Simulation summary

LiAmF4 in I41/a by r²SCAN shifted to the HSE06 gap → lowest photon energy with direct absorption coefficient α$_{dir}$ ≥ 1 μm⁻¹ 3.90 eV, computed energy difference ΔE (absorption onset minus band gap) 0.00 eV, lowest photon energy with direct absorption coefficient α$_{dir}$ ≥ 10 μm⁻¹ 7.17 eV, direct contribution to the absorption coefficient at 589 nm 0.00 per μm, maximum theoretical PV efficiency for a 0.5-micrometer-thick absorber (direct absorption only) 0.1 %
F$_{9}$K$_{3}$Ni$_{2}$Sr in P$\bar{3}$m1, No. 164 by r²SCAN+U shifted to the HSE06 gap → lowest photon energy with direct absorption coefficient α$_{dir}$ ≥ 1 μm⁻¹ 6.80 eV, computed energy difference ΔE (absorption onset minus band gap) 0.28 eV, lowest photon energy with direct absorption coefficient α$_{dir}$ ≥ 10 μm⁻¹ 6.85 eV, direct contribution to the absorption coefficient at 589 nm 0.00 per μm, maximum theoretical PV efficiency for a 0.5-micrometer-thick absorber (direct absorption only) 0.0 %
NaPbYF6 in P42nm by r²SCAN shifted to the HSE06 gap → lowest photon energy with direct absorption coefficient α$_{dir}$ ≥ 1 μm⁻¹ 6.59 eV, computed energy difference ΔE (absorption onset minus band gap) 0.00 eV, lowest photon energy with direct absorption coefficient α$_{dir}$ ≥ 10 μm⁻¹ 6.62 eV, direct contribution to the absorption coefficient at 589 nm 0.00 per μm, maximum theoretical PV efficiency for a 0.5-micrometer-thick absorber (direct absorption only) 0.0 %
B$_{12}$H$_{12}$Ni in C2/c, No. 15 by r²SCAN+rVV10 shifted to the HSE06 gap → lowest photon energy with direct absorption coefficient α$_{dir}$ ≥ 1 μm⁻¹ 3.70 eV, computed energy difference ΔE (absorption onset minus band gap) 0.16 eV, lowest photon energy with direct absorption coefficient α$_{dir}$ ≥ 10 μm⁻¹ 4.31 eV, direct contribution to the absorption coefficient at 589 nm 0.00 per μm, maximum theoretical PV efficiency for a 0.5-micrometer-thick absorber (direct absorption only) 0.4 %
Bi$_{2}$CaO$_{4}$ in Cm, No. 8 by r²SCAN shifted to the HSE06 gap → lowest photon energy with direct absorption coefficient α$_{dir}$ ≥ 1 μm⁻¹ 3.12 eV, computed energy difference ΔE (absorption onset minus band gap) 0.38 eV, lowest photon energy with direct absorption coefficient α$_{dir}$ ≥ 10 μm⁻¹ 3.57 eV, direct contribution to the absorption coefficient at 589 nm 0.00 per μm, maximum theoretical PV efficiency for a 0.5-micrometer-thick absorber (direct absorption only) 3.7 %
CsO$_{4}$Rb$_{2}$V in Pmn2$_{1}$, No. 31 by r²SCAN shifted to the HSE06 gap → lowest photon energy with direct absorption coefficient α$_{dir}$ ≥ 1 μm⁻¹ 5.26 eV, computed energy difference ΔE (absorption onset minus band gap) 0.28 eV, lowest photon energy with direct absorption coefficient α$_{dir}$ ≥ 10 μm⁻¹ 5.39 eV, direct contribution to the absorption coefficient at 589 nm 0.00 per μm, maximum theoretical PV efficiency for a 0.5-micrometer-thick absorber (direct absorption only) 0.0 %
CuGaI$_{4}$ in I$\bar{4}$, No. 82 by r²SCAN+rVV10 shifted to the HSE06 gap → lowest photon energy with direct absorption coefficient α$_{dir}$ ≥ 1 μm⁻¹ 2.94 eV, computed energy difference ΔE (absorption onset minus band gap) 0.17 eV, lowest photon energy with direct absorption coefficient α$_{dir}$ ≥ 10 μm⁻¹ 3.14 eV, direct contribution to the absorption coefficient at 589 nm 0.00 per μm, maximum theoretical PV efficiency for a 0.5-micrometer-thick absorber (direct absorption only) 5.0 %
C$_{9}$H$_{9}$BrN$_{2}$O$_{4}$ in P$\bar{1}$, No. 2 by r²SCAN+rVV10 shifted to the HSE06 gap → lowest photon energy with direct absorption coefficient α$_{dir}$ ≥ 1 μm⁻¹ 3.43 eV, computed energy difference ΔE (absorption onset minus band gap) 0.07 eV, lowest photon energy with direct absorption coefficient α$_{dir}$ ≥ 10 μm⁻¹ 4.05 eV, direct contribution to the absorption coefficient at 589 nm 0.00 per μm, maximum theoretical PV efficiency for a 0.5-micrometer-thick absorber (direct absorption only) 1.5 %
KCdMnCl5 in C2/c by r²SCAN+U+rVV10 shifted to the HSE06 gap → lowest photon energy with direct absorption coefficient α$_{dir}$ ≥ 1 μm⁻¹ 4.80 eV, computed energy difference ΔE (absorption onset minus band gap) 0.22 eV, lowest photon energy with direct absorption coefficient α$_{dir}$ ≥ 10 μm⁻¹ 5.48 eV, direct contribution to the absorption coefficient at 589 nm 0.00 per μm, maximum theoretical PV efficiency for a 0.5-micrometer-thick absorber (direct absorption only) 0.0 %
C$_{5}$H$_{17}$N$_{2}$NaO$_{11}$P$_{2}$ in P$\bar{1}$, No. 2 by r²SCAN+rVV10 shifted to the HSE06 gap → lowest photon energy with direct absorption coefficient α$_{dir}$ ≥ 1 μm⁻¹ 5.73 eV, computed energy difference ΔE (absorption onset minus band gap) 0.06 eV, lowest photon energy with direct absorption coefficient α$_{dir}$ ≥ 10 μm⁻¹ 5.93 eV, direct contribution to the absorption coefficient at 589 nm 0.00 per μm, maximum theoretical PV efficiency for a 0.5-micrometer-thick absorber (direct absorption only) 0.0 %
K2PbO3 in Cmc21 by r²SCAN shifted to the HSE06 gap → lowest photon energy with direct absorption coefficient α$_{dir}$ ≥ 1 μm⁻¹ 2.82 eV, computed energy difference ΔE (absorption onset minus band gap) 0.07 eV, lowest photon energy with direct absorption coefficient α$_{dir}$ ≥ 10 μm⁻¹ 3.39 eV, direct contribution to the absorption coefficient at 589 nm 0.00 per μm, maximum theoretical PV efficiency for a 0.5-micrometer-thick absorber (direct absorption only) 6.6 %
KIn(C2O4)2·4H2O in I41/a by r²SCAN+rVV10 shifted to the HSE06 gap → lowest photon energy with direct absorption coefficient α$_{dir}$ ≥ 1 μm⁻¹ 5.58 eV, computed energy difference ΔE (absorption onset minus band gap) 0.10 eV, lowest photon energy with direct absorption coefficient α$_{dir}$ ≥ 10 μm⁻¹ 6.50 eV, direct contribution to the absorption coefficient at 589 nm 0.00 per μm, maximum theoretical PV efficiency for a 0.5-micrometer-thick absorber (direct absorption only) 0.0 %
AcBaNpO$_{6}$ in P$\bar{3}$1c, No. 163 by r²SCAN shifted to the HSE06 gap + SOC → lowest photon energy with direct absorption coefficient α$_{dir}$ ≥ 1 μm⁻¹ 2.89 eV, computed energy difference ΔE (absorption onset minus band gap) 0.08 eV, lowest photon energy with direct absorption coefficient α$_{dir}$ ≥ 10 μm⁻¹ 4.56 eV, direct contribution to the absorption coefficient at 589 nm 0.00 per μm, maximum theoretical PV efficiency for a 0.5-micrometer-thick absorber (direct absorption only) 5.2 %
Cl$_{4}$MgSr in I4$_{1}$/a, No. 88 by r²SCAN+rVV10 shifted to the HSE06 gap → lowest photon energy with direct absorption coefficient α$_{dir}$ ≥ 1 μm⁻¹ 6.75 eV, computed energy difference ΔE (absorption onset minus band gap) 0.04 eV, lowest photon energy with direct absorption coefficient α$_{dir}$ ≥ 10 μm⁻¹ 7.51 eV, direct contribution to the absorption coefficient at 589 nm 0.00 per μm, maximum theoretical PV efficiency for a 0.5-micrometer-thick absorber (direct absorption only) 0.0 %
CH$_{5}$N$_{5}$O$_{6}$PbS in P$\bar{1}$, No. 2 by r²SCAN+rVV10 shifted to the HSE06 gap → lowest photon energy with direct absorption coefficient α$_{dir}$ ≥ 1 μm⁻¹ 4.13 eV, computed energy difference ΔE (absorption onset minus band gap) 0.17 eV, lowest photon energy with direct absorption coefficient α$_{dir}$ ≥ 10 μm⁻¹ 4.52 eV, direct contribution to the absorption coefficient at 589 nm 0.00 per μm, maximum theoretical PV efficiency for a 0.5-micrometer-thick absorber (direct absorption only) 0.0 %
C-type AlO$_{9}$P$_{3}$ by r²SCAN shifted to the HSE06 gap → lowest photon energy with direct absorption coefficient α$_{dir}$ ≥ 1 μm⁻¹ 8.83 eV, computed energy difference ΔE (absorption onset minus band gap) 0.84 eV, lowest photon energy with direct absorption coefficient α$_{dir}$ ≥ 10 μm⁻¹ 9.76 eV, direct contribution to the absorption coefficient at 589 nm 0.00 per μm, maximum theoretical PV efficiency for a 0.5-micrometer-thick absorber (direct absorption only) 0.0 %
CsNa$_{3}$P$_{4}$O$_{12}$·4H$_{2}$O in Imm2, No. 44 by r²SCAN shifted to the HSE06 gap → lowest photon energy with direct absorption coefficient α$_{dir}$ ≥ 1 μm⁻¹ 7.54 eV, computed energy difference ΔE (absorption onset minus band gap) 0.50 eV, lowest photon energy with direct absorption coefficient α$_{dir}$ ≥ 10 μm⁻¹ 8.81 eV, direct contribution to the absorption coefficient at 589 nm 0.00 per μm, maximum theoretical PV efficiency for a 0.5-micrometer-thick absorber (direct absorption only) 0.0 %
BCsO$_{2}$ in R$\bar{3}$c, No. 167 by r²SCAN shifted to the HSE06 gap → lowest photon energy with direct absorption coefficient α$_{dir}$ ≥ 1 μm⁻¹ 6.26 eV, computed energy difference ΔE (absorption onset minus band gap) 0.75 eV, lowest photon energy with direct absorption coefficient α$_{dir}$ ≥ 10 μm⁻¹ 7.52 eV, direct contribution to the absorption coefficient at 589 nm 0.00 per μm, maximum theoretical PV efficiency for a 0.5-micrometer-thick absorber (direct absorption only) 0.0 %
Ca$_{2}$GeSe$_{4}$ in Pnma, No. 62 by r²SCAN+rVV10 shifted to the HSE06 gap → lowest photon energy with direct absorption coefficient α$_{dir}$ ≥ 1 μm⁻¹ 3.08 eV, computed energy difference ΔE (absorption onset minus band gap) 0.31 eV, lowest photon energy with direct absorption coefficient α$_{dir}$ ≥ 10 μm⁻¹ 3.30 eV, direct contribution to the absorption coefficient at 589 nm 0.00 per μm, maximum theoretical PV efficiency for a 0.5-micrometer-thick absorber (direct absorption only) 3.6 %
As$_{3}$LaO$_{9}$ in C222$_{1}$, No. 20 by r²SCAN shifted to the HSE06 gap → lowest photon energy with direct absorption coefficient α$_{dir}$ ≥ 1 μm⁻¹ 5.83 eV, computed energy difference ΔE (absorption onset minus band gap) 0.60 eV, lowest photon energy with direct absorption coefficient α$_{dir}$ ≥ 10 μm⁻¹ 6.26 eV, direct contribution to the absorption coefficient at 589 nm 0.00 per μm, maximum theoretical PV efficiency for a 0.5-micrometer-thick absorber (direct absorption only) 0.0 %
Cs$_{2}$LiMnO$_{4}$ in Cmc2$_{1}$, No. 36 by r²SCAN+U shifted to the HSE06 gap → lowest photon energy with direct absorption coefficient α$_{dir}$ ≥ 1 μm⁻¹ 3.77 eV, computed energy difference ΔE (absorption onset minus band gap) 0.08 eV, lowest photon energy with direct absorption coefficient α$_{dir}$ ≥ 10 μm⁻¹ 3.89 eV, direct contribution to the absorption coefficient at 589 nm 0.00 per μm, maximum theoretical PV efficiency for a 0.5-micrometer-thick absorber (direct absorption only) 0.3 %
Na3Li5Cl8 in R-3m by r²SCAN shifted to the HSE06 gap → lowest photon energy with direct absorption coefficient α$_{dir}$ ≥ 1 μm⁻¹ 7.15 eV, computed energy difference ΔE (absorption onset minus band gap) 0.01 eV, lowest photon energy with direct absorption coefficient α$_{dir}$ ≥ 10 μm⁻¹ 7.69 eV, direct contribution to the absorption coefficient at 589 nm 0.00 per μm, maximum theoretical PV efficiency for a 0.5-micrometer-thick absorber (direct absorption only) 0.0 %
AgCu$_{2}$F$_{5}$ in Cmcm, No. 63 by r²SCAN shifted to the HSE06 gap → lowest photon energy with direct absorption coefficient α$_{dir}$ ≥ 1 μm⁻¹ 3.20 eV, computed energy difference ΔE (absorption onset minus band gap) 0.06 eV, lowest photon energy with direct absorption coefficient α$_{dir}$ ≥ 10 μm⁻¹ 3.72 eV, direct contribution to the absorption coefficient at 589 nm 0.00 per μm, maximum theoretical PV efficiency for a 0.5-micrometer-thick absorber (direct absorption only) 2.3 %
RaY2F8 in C2/m by r²SCAN shifted to the HSE06 gap → lowest photon energy with direct absorption coefficient α$_{dir}$ ≥ 1 μm⁻¹ 9.57 eV, computed energy difference ΔE (absorption onset minus band gap) 0.21 eV, lowest photon energy with direct absorption coefficient α$_{dir}$ ≥ 10 μm⁻¹ 10.43 eV, direct contribution to the absorption coefficient at 589 nm 0.00 per μm, maximum theoretical PV efficiency for a 0.5-micrometer-thick absorber (direct absorption only) 0.0 %
O$_{6}$PbSrTe in P$\bar{3}$1c, No. 163 by r²SCAN shifted to the HSE06 gap → lowest photon energy with direct absorption coefficient α$_{dir}$ ≥ 1 μm⁻¹ 3.88 eV, computed energy difference ΔE (absorption onset minus band gap) 0.55 eV, lowest photon energy with direct absorption coefficient α$_{dir}$ ≥ 10 μm⁻¹ 4.42 eV, direct contribution to the absorption coefficient at 589 nm 0.00 per μm, maximum theoretical PV efficiency for a 0.5-micrometer-thick absorber (direct absorption only) 0.4 %
(H$_{3}$O)Br·2H$_{2}$O in P1, No. 1 by r²SCAN+rVV10 shifted to the HSE06 gap → lowest photon energy with direct absorption coefficient α$_{dir}$ ≥ 1 μm⁻¹ 5.44 eV, computed energy difference ΔE (absorption onset minus band gap) 0.10 eV, lowest photon energy with direct absorption coefficient α$_{dir}$ ≥ 10 μm⁻¹ 6.49 eV, direct contribution to the absorption coefficient at 589 nm 0.00 per μm, maximum theoretical PV efficiency for a 0.5-micrometer-thick absorber (direct absorption only) 0.0 %
Cl$_{6}$PaV in C2/m, No. 12 by r²SCAN+U+rVV10 shifted to the HSE06 gap → lowest photon energy with direct absorption coefficient α$_{dir}$ ≥ 1 μm⁻¹ 4.19 eV, computed energy difference ΔE (absorption onset minus band gap) 0.99 eV, lowest photon energy with direct absorption coefficient α$_{dir}$ ≥ 10 μm⁻¹ 4.43 eV, direct contribution to the absorption coefficient at 589 nm 0.00 per μm, maximum theoretical PV efficiency for a 0.5-micrometer-thick absorber (direct absorption only) 0.4 %
Er$_{3}$GaS$_{6}$ in Cmc2$_{1}$, No. 36 by r²SCAN shifted to the HSE06 gap (remark: 4f levels left out) → lowest photon energy with direct absorption coefficient α$_{dir}$ ≥ 1 μm⁻¹ 3.34 eV, computed energy difference ΔE (absorption onset minus band gap) 0.24 eV, lowest photon energy with direct absorption coefficient α$_{dir}$ ≥ 10 μm⁻¹ 3.94 eV, direct contribution to the absorption coefficient at 589 nm 0.00 per μm, maximum theoretical PV efficiency for a 0.5-micrometer-thick absorber (direct absorption only) 2.1 %
K2NaBiBr6 in P21/c by r²SCAN shifted to the HSE06 gap + SOC → lowest photon energy with direct absorption coefficient α$_{dir}$ ≥ 1 μm⁻¹ 3.30 eV, computed energy difference ΔE (absorption onset minus band gap) 0.01 eV, lowest photon energy with direct absorption coefficient α$_{dir}$ ≥ 10 μm⁻¹ 3.32 eV, direct contribution to the absorption coefficient at 589 nm 0.00 per μm, maximum theoretical PV efficiency for a 0.5-micrometer-thick absorber (direct absorption only) 2.3 %
BeCu$_{2}$S$_{4}$Si in I$\bar{4}$2m, No. 121 by r²SCAN shifted to the HSE06 gap → lowest photon energy with direct absorption coefficient α$_{dir}$ ≥ 1 μm⁻¹ 2.91 eV, computed energy difference ΔE (absorption onset minus band gap) 0.20 eV, lowest photon energy with direct absorption coefficient α$_{dir}$ ≥ 10 μm⁻¹ 4.00 eV, direct contribution to the absorption coefficient at 589 nm 0.00 per μm, maximum theoretical PV efficiency for a 0.5-micrometer-thick absorber (direct absorption only) 5.1 %
BiCs$_{3}$O$_{8}$P$_{2}$ in P$\bar{3}$m1, No. 164 by r²SCAN shifted to the HSE06 gap + SOC → lowest photon energy with direct absorption coefficient α$_{dir}$ ≥ 1 μm⁻¹ 4.57 eV, computed energy difference ΔE (absorption onset minus band gap) 0.26 eV, lowest photon energy with direct absorption coefficient α$_{dir}$ ≥ 10 μm⁻¹ 5.00 eV, direct contribution to the absorption coefficient at 589 nm 0.00 per μm, maximum theoretical PV efficiency for a 0.5-micrometer-thick absorber (direct absorption only) 0.0 %
Cs2RbKI4 in P2/m by r²SCAN shifted to the HSE06 gap + SOC → lowest photon energy with direct absorption coefficient α$_{dir}$ ≥ 1 μm⁻¹ 4.67 eV, computed energy difference ΔE (absorption onset minus band gap) 0.05 eV, lowest photon energy with direct absorption coefficient α$_{dir}$ ≥ 10 μm⁻¹ 5.33 eV, direct contribution to the absorption coefficient at 589 nm 0.00 per μm, maximum theoretical PV efficiency for a 0.5-micrometer-thick absorber (direct absorption only) 0.0 %